{"formula": "interstitial H in the near-interface region of the Si3N4/GaN(1-100) system", "case": "3.4 Å into the amorphous Si3N4 from interface 2, bonded to 1 N at charge +1, bonded to 1 Si at charge -1", "xc": "HSE06", "remark": "one site in one model; shallow levels aren't counted", "charge state with the lowest formation energy at every Fermi level in the GaN gap [e]": 1}
{"formula": "gallium on the aluminum site near the Al2O3/GaN(0001) interface", "case": "4.8 Å into the amorphous Al2O3 from interface 1, the Ga face, (0001), of GaN against Al2O3, at a site bonded to 4 O", "xc": "TASK", "remark": "one site in one model; shallow levels aren't counted", "charge state with the lowest formation energy at every Fermi level in the GaN gap [e]": 0.00}